Computed values

According to transition-state theory on r²SCAN+rVV10, H2 adsorbed on disordered RuO2 layer on Ru(0001), with 3.8 OH per nm² (a model of ruthenium's native oxide), carrying the product of O-H* + MoO2Br2 → O-MoO2Br* + HBr (1.57 nm² cell) (remark: not checked against measurements; one patch of a glass that a learned potential made) has an Arrhenius activation energy E$_a$,des for desorption of the intact molecule, T = 250 °C of 0.00 eV, a log10(A$_{des}$ / s⁻¹) for molecular desorption at 250 °C of 12.8, a decadic logarithm of the molecular desorption rate constant in s⁻¹ at 150 °C of 12.7, a decadic logarithm of the molecular desorption rate constant in s⁻¹ at 250 °C of 12.7, a decadic logarithm of the molecular desorption rate constant in s⁻¹ at 350 °C of 12.7 and a decadic logarithm of the molecular desorption rate constant in s⁻¹ at 450 °C of 12.7.
At the transition-state theory on r²SCAN+rVV10 level, bis(ethylcyclopentadienyl)ruthenium adsorbed on a full inhibitor layer of aniline (bound by aniline → C6H6N* + ½ H2; 3.0 per nm²), less one molecule per cell, on clean (111) facet of Rh (0.99 nm² of surface per supercell) (remark: not checked against measurements; r2SCAN+rVV10's magnetism here may be an artefact; with estimated vibrations) shows an Arrhenius activation energy E$_a$,des for desorption of the intact molecule, T = 250 °C of 1.06 eV, a log10(A$_{des}$ / s⁻¹) for molecular desorption at 250 °C of 18.2, a decadic logarithm of the molecular desorption rate constant in s⁻¹ at 150 °C of 5.6, a decadic logarithm of the molecular desorption rate constant in s⁻¹ at 250 °C of 8.0 and a decadic logarithm of the molecular desorption rate constant in s⁻¹ at 350 °C of 9.7.
At the transition-state theory on optB88-vdW//r²SCAN+rVV10 level, MoOCl4 adsorbed on rutile SnO$_2$(110) terminated by 4.7 terminal and 4.7 bridging OH groups per nm² (1.29 nm² of surface per supercell) (remark: not checked against measurements; a lower, reacted state exists; includes a surface proton's move; sensitive to the slab's thickness) shows an Arrhenius activation energy E$_a$,des for desorption of the intact molecule, T = 250 °C of 1.06 eV, a decadic logarithm of the molecular desorption rate constant in s⁻¹ at 150 °C of 4.7, a decadic logarithm of the molecular desorption rate constant in s⁻¹ at 250 °C of 7.1, a decadic logarithm of the molecular desorption rate constant in s⁻¹ at 350 °C of 8.7 and a decadic logarithm of the molecular desorption rate constant in s⁻¹ at 450 °C of 9.9.
At the transition-state theory on r²SCAN+rVV10 level, Mo(C6H6)2 adsorbed on (0001) surface of wurtzite CoO bearing 5.7 bridging OH groups per square nanometre, representing cobalt native oxide (1.40 nm² of surface per supercell) (remark: not checked against measurements; a structure isn't fully relaxed) shows an Arrhenius activation energy E$_a$,des for desorption of the intact molecule, T = 250 °C of 0.71 eV, a log10(A$_{des}$ / s⁻¹) for molecular desorption at 250 °C of 16.5, a decadic logarithm of the molecular desorption rate constant in s⁻¹ at 150 °C of 8.0, a decadic logarithm of the molecular desorption rate constant in s⁻¹ at 250 °C of 9.7, a decadic logarithm of the molecular desorption rate constant in s⁻¹ at 350 °C of 10.8 and a decadic logarithm of the molecular desorption rate constant in s⁻¹ at 450 °C of 11.5.
At the transition-state theory on optB88-vdW//r²SCAN+rVV10 level, tricarbonyl(1,3-cyclohexadiene)ruthenium adsorbed on a full inhibitor layer of pyridine (bound by pyridine → C5H4N* + ½ H2; 4.7 per nm²), less one molecule per cell, on clean (111) facet of Cu (1.48 nm² of surface per supercell) (remark: not checked against measurements; with estimated vibrations) shows an Arrhenius activation energy E$_a$,des for desorption of the intact molecule, T = 250 °C of 0.74 eV, a decadic logarithm of the molecular desorption rate constant in s⁻¹ at 150 °C of 9.2, a decadic logarithm of the molecular desorption rate constant in s⁻¹ at 250 °C of 10.9 and a decadic logarithm of the molecular desorption rate constant in s⁻¹ at 350 °C of 12.1.
According to transition-state theory on rev-vdW-DF2//r²SCAN+rVV10, tris(acetylacetonato)ruthenium adsorbed on clean (111) facet of Pt (1.67 nm² of surface per supercell) (remark: this method missed its lab check on desorption; its electronic state is in doubt; the adsorbed molecule has a nearly broken bond) has an Arrhenius activation energy E$_a$,des for desorption of the intact molecule, T = 250 °C of 2.24 eV, a decadic logarithm of the molecular desorption rate constant in s⁻¹ at 150 °C of -5.0, a decadic logarithm of the molecular desorption rate constant in s⁻¹ at 250 °C of 0.1, a decadic logarithm of the molecular desorption rate constant in s⁻¹ at 350 °C of 3.6 and a decadic logarithm of the molecular desorption rate constant in s⁻¹ at 450 °C of 6.0.
According to transition-state theory on optB88-vdW//r²SCAN+rVV10, Mo(CO)6 adsorbed on bare noncrystalline HfO$_2$ (1.19 nm² of surface per supercell) (remark: not checked against measurements; one patch of a glass that a learned potential made) has an Arrhenius activation energy E$_a$,des for desorption of the intact molecule, T = 250 °C of 0.98 eV, a decadic logarithm of the molecular desorption rate constant in s⁻¹ at 150 °C of 6.0, a decadic logarithm of the molecular desorption rate constant in s⁻¹ at 250 °C of 8.2, a decadic logarithm of the molecular desorption rate constant in s⁻¹ at 350 °C of 9.7 and a decadic logarithm of the molecular desorption rate constant in s⁻¹ at 450 °C of 10.8.
At the transition-state theory on optB88-vdW//r²SCAN+rVV10 level, bis(ethylcyclopentadienyl)ruthenium adsorbed on a full inhibitor layer of 1-hexene (bound by BuCHCH2 → C6H11* + ½ H2; 4.4 per nm²), less one molecule per cell, on clean (0001) facet of Ru (1.57 nm² of surface per supercell) (remark: not checked against measurements; with estimated vibrations) shows an Arrhenius activation energy E$_a$,des for desorption of the intact molecule, T = 250 °C of 1.17 eV, a decadic logarithm of the molecular desorption rate constant in s⁻¹ at 150 °C of 4.3, a decadic logarithm of the molecular desorption rate constant in s⁻¹ at 250 °C of 7.0 and a decadic logarithm of the molecular desorption rate constant in s⁻¹ at 350 °C of 8.8.
According to transition-state theory on HSE06-D3(BJ)//r²SCAN+rVV10, bis(ethylcyclopentadienyl)ruthenium adsorbed on a full inhibitor layer of (dimethylamino)trimethylsilane (bound by SiMe3(NMe2) + H* → SiC3H9* + C2H7N; 2.7 per nm²) on native oxide of molybdenum, modeled as amorphous MoO$_3$ with 4.1 OH per nm² (1.46 nm² of surface per supercell) (remark: not checked against measurements; one patch of a glass that a learned potential made; with estimated vibrations) has an Arrhenius activation energy E$_a$,des for desorption of the intact molecule, T = 250 °C of 0.76 eV, a decadic logarithm of the molecular desorption rate constant in s⁻¹ at 150 °C of 9.2, a decadic logarithm of the molecular desorption rate constant in s⁻¹ at 250 °C of 10.9 and a decadic logarithm of the molecular desorption rate constant in s⁻¹ at 350 °C of 12.1.
At the transition-state theory on rev-vdW-DF2//r²SCAN+rVV10 level, HfCl4 adsorbed on a full inhibitor layer of (3-aminopropyl)triethoxysilane (bound by APTES → SiC7H18NO2* + C2H5O*; 1.3 per nm²), less one molecule per cell, on clean (110) facet of W (1.48 nm² of surface per supercell) (remark: not checked against measurements; with estimated vibrations) shows an Arrhenius activation energy E$_a$,des for desorption of the intact molecule, T = 250 °C of 2.88 eV, a decadic logarithm of the molecular desorption rate constant in s⁻¹ at 150 °C of -16.0, a decadic logarithm of the molecular desorption rate constant in s⁻¹ at 250 °C of -9.4 and a decadic logarithm of the molecular desorption rate constant in s⁻¹ at 350 °C of -5.0.
According to transition-state theory on optB88-vdW//r²SCAN+rVV10, Mo(CO)6 adsorbed on a full inhibitor layer of 1,3-dimethylimidazol-2-ylidene (bound by IMe → C5H7N2* + ½ H2; 3.4 per nm²) on bare TiN(100) (1.78 nm² cell) (remark: not checked against measurements; its electronic state is in doubt; the adsorbed precursor is ionized, so this holds only at about one per cell; with estimated vibrations) has an Arrhenius activation energy E$_a$,des for desorption of the intact molecule, T = 250 °C of 0.90 eV, a decadic logarithm of the molecular desorption rate constant in s⁻¹ at 150 °C of 5.7, a decadic logarithm of the molecular desorption rate constant in s⁻¹ at 250 °C of 7.8 and a decadic logarithm of the molecular desorption rate constant in s⁻¹ at 350 °C of 9.1.
At the transition-state theory on r²SCAN+rVV10 level, tetrakis(ethylmethylamido)hafnium adsorbed on bare cubic TaN(100), distorted (1.54 nm² cell) (remark: not checked against measurements; a structure isn't fully relaxed; the ideal slab's distortion is peculiar to this cell) shows an Arrhenius activation energy E$_a$,des for desorption of the intact molecule, T = 250 °C of 3.75 eV, a log10(A$_{des}$ / s⁻¹) for molecular desorption at 250 °C of 24.1, a decadic logarithm of the molecular desorption rate constant in s⁻¹ at 150 °C of -20.6, a decadic logarithm of the molecular desorption rate constant in s⁻¹ at 250 °C of -12.0, a decadic logarithm of the molecular desorption rate constant in s⁻¹ at 350 °C of -6.3 and a decadic logarithm of the molecular desorption rate constant in s⁻¹ at 450 °C of -2.1.
At the transition-state theory on r²SCAN+rVV10 level, Mo(CO)6 adsorbed on a full inhibitor layer of octylphosphonic acid (bound by OctPO3H2 + OH* → PC8H18O3* + H2O; 4.1 per nm²), less one molecule per cell, on amorphous SiO2 with 4.1 OH per nm² (1.45 nm² cell) (remark: not checked against measurements; one patch of a glass that a learned potential made; the reference layer relaxed to a lower form; the slab has a lower form; with estimated vibrations) shows an Arrhenius activation energy E$_a$,des for desorption of the intact molecule, T = 250 °C of 0.37 eV, a log10(A$_{des}$ / s⁻¹) for molecular desorption at 250 °C of 16.4, a decadic logarithm of the molecular desorption rate constant in s⁻¹ at 150 °C of 12.0 and a decadic logarithm of the molecular desorption rate constant in s⁻¹ at 250 °C of 12.9.
At the transition-state theory on optB88-vdW//r²SCAN+rVV10 level, MoCl5 adsorbed on a full inhibitor layer of bis(dimethylamino)dimethylsilane (bound by SiMe2(NMe2)2 + H* → SiC4H12N* + C2H7N; 2.0 per nm²) on β-Si$_3$N$_4$(0001) with 6.0 OH/nm² and 6.0 NH/nm² (1.50 nm² of surface per supercell) (remark: not checked against measurements; the slab has a lower form; with estimated vibrations) shows an Arrhenius activation energy E$_a$,des for desorption of the intact molecule, T = 400 °C of 0.64 eV, a decadic logarithm of the molecular desorption rate constant in s⁻¹ at 250 °C of 10.3, a decadic logarithm of the molecular desorption rate constant in s⁻¹ at 400 °C of 11.8 and a decadic logarithm of the molecular desorption rate constant in s⁻¹ at 550 °C of 12.6.
According to transition-state theory on r²SCAN+rVV10, MoO2Cl2 adsorbed on a full inhibitor layer of benzenethiol (bound by PhSH → C6H5S* + ½ H2; 2.0 per nm²) on clean (110) facet of Mo (1.54 nm² of surface per supercell) (remark: not checked against measurements; the inhibitors move aside, over an unknown barrier; with estimated vibrations) has an Arrhenius activation energy E$_a$,des for desorption of the intact molecule, T = 400 °C of 2.21 eV, a log10(A$_{des}$ / s⁻¹) for molecular desorption at 400 °C of 18.2, a decadic logarithm of the molecular desorption rate constant in s⁻¹ at 250 °C of -3.2, a decadic logarithm of the molecular desorption rate constant in s⁻¹ at 400 °C of 1.6 and a decadic logarithm of the molecular desorption rate constant in s⁻¹ at 550 °C of 4.6.
At the transition-state theory on HSE06-D3(BJ)//r²SCAN+rVV10 level, HfCl4 adsorbed on a full inhibitor layer of aniline (bound by aniline + OH* → C6H6N* + H2O; 3.3 per nm²), less one molecule per cell, on hydroxylated hexagonal La$_2$O$_3$(0001) (10.0 OH/nm²) (1.20 nm² of surface per supercell) (remark: not checked against measurements; the slab has a lower form; the surface has many forms, and lower ones may exist; with estimated vibrations) shows an Arrhenius activation energy E$_a$,des for desorption of the intact molecule, T = 250 °C of 1.92 eV, a decadic logarithm of the molecular desorption rate constant in s⁻¹ at 150 °C of -3.6, a decadic logarithm of the molecular desorption rate constant in s⁻¹ at 250 °C of 0.7 and a decadic logarithm of the molecular desorption rate constant in s⁻¹ at 350 °C of 3.7.
According to transition-state theory on r²SCAN+rVV10, H2O adsorbed on a full inhibitor layer of trimethoxy(propyl)silane (bound by Si(nPr)(OMe)3 → SiC5H13O2* + CH3O*; 1.3 per nm²) on clean (001) surface of C54-TiSi$_2$ (1.57 nm² of surface per supercell) (remark: this method missed its lab check on layers' densities and losses; the slab has a lower form) has an Arrhenius activation energy E$_a$,des for desorption of the intact molecule, T = 250 °C of 0.81 eV, a log10(A$_{des}$ / s⁻¹) for molecular desorption at 250 °C of 15.8, a decadic logarithm of the molecular desorption rate constant in s⁻¹ at 150 °C of 6.1, a decadic logarithm of the molecular desorption rate constant in s⁻¹ at 250 °C of 7.9, a decadic logarithm of the molecular desorption rate constant in s⁻¹ at 350 °C of 9.2 and a decadic logarithm of the molecular desorption rate constant in s⁻¹ at 450 °C of 10.1.
At the transition-state theory on optB88-vdW//r²SCAN+rVV10 level, H2 adsorbed on AlN(0001), with NH2 on three in four of the top Al atoms and NH3 on the rest, carrying the product of RuCpEt(CO)2 → Ru(C5H5)Et(CO)* + CO (1.00 nm² cell) (remark: not checked against measurements; the polar slab has an unscreened field; the precursor's own reaction is doubtful) shows an Arrhenius activation energy E$_a$,des for desorption of the intact molecule, T = 250 °C of 0.04 eV, a decadic logarithm of the molecular desorption rate constant in s⁻¹ at 150 °C of 11.8, a decadic logarithm of the molecular desorption rate constant in s⁻¹ at 250 °C of 11.9, a decadic logarithm of the molecular desorption rate constant in s⁻¹ at 350 °C of 12.0 and a decadic logarithm of the molecular desorption rate constant in s⁻¹ at 450 °C of 12.0.
At the transition-state theory on optB88-vdW//r²SCAN+rVV10 level, HfCl4 adsorbed on bare β-Mo2N(001) (1.44 nm² of surface per supercell) (remark: not checked against measurements; its electronic state is in doubt; r2SCAN+rVV10's magnetism here may be an artefact; the slab has a lower form) shows an Arrhenius activation energy E$_a$,des for desorption of the intact molecule, T = 250 °C of 3.41 eV, a decadic logarithm of the molecular desorption rate constant in s⁻¹ at 150 °C of -22.2, a decadic logarithm of the molecular desorption rate constant in s⁻¹ at 250 °C of -14.4, a decadic logarithm of the molecular desorption rate constant in s⁻¹ at 350 °C of -9.1 and a decadic logarithm of the molecular desorption rate constant in s⁻¹ at 450 °C of -5.4.
According to transition-state theory on HSE06-D3(BJ)//r²SCAN+rVV10, (cyclopentadienyl)tris(dimethylamido)hafnium adsorbed on NH$_2$/H-terminated Si(100)-(2×1) (one of each per dimer, all NH$_2$ on the same side of the dimer row) (1.18 nm² of surface per supercell) (remark: not checked against measurements) has an Arrhenius activation energy E$_a$,des for desorption of the intact molecule, T = 250 °C of 0.71 eV, a decadic logarithm of the molecular desorption rate constant in s⁻¹ at 150 °C of 10.8 and a decadic logarithm of the molecular desorption rate constant in s⁻¹ at 250 °C of 12.5.
At the transition-state theory on r²SCAN+rVV10 level, HfCl4 adsorbed on a full inhibitor layer of (dimethylamino)trimethylsilane (bound by SiMe3(NMe2) + H* → SiC3H9* + C2H7N; 3.3 per nm²), less one molecule per cell, on Si$_{0.5}$Ge$_{0.5}$(100) whose mixed Si-Ge dimers bear OH on Si and H on Ge, on alternating sides of the row (1.22 nm² of surface per supercell) (remark: not checked against measurements; one random arrangement of the alloy; with estimated vibrations) shows an Arrhenius activation energy E$_a$,des for desorption of the intact molecule, T = 250 °C of 1.10 eV, a log10(A$_{des}$ / s⁻¹) for molecular desorption at 250 °C of 17.9, a decadic logarithm of the molecular desorption rate constant in s⁻¹ at 150 °C of 4.8, a decadic logarithm of the molecular desorption rate constant in s⁻¹ at 250 °C of 7.3 and a decadic logarithm of the molecular desorption rate constant in s⁻¹ at 350 °C of 9.0.